formula, space group, case, method, calculated lowest direct bandgap [eV]
TaRhPb, F-43m, lattice parameters set to TaRhSn values, MS2, 1.635
Cd4HgS4Te, Imm2, ε_biax = -2% in the (001) plane, DFT (r2SCAN), 0.549
Bi3O4Cl, P4/mmm, lattice parameters set to Bi3O4Br values, CAM-B3LYP, 5.416
Cs4SeS5, Cm, -, DFT (PBEsol), 1.217